DFT results

Crystal	Symmetry	Case	Method	Distance from Bi to its farthest first-shell neighbor [Å]	Strain averaged over the two transverse directions [%]
monoclinic SrBi2O4	C2/m	[001] axis strained uniaxially by -2%	r²SCAN+D3(BJ)	2.279	0.328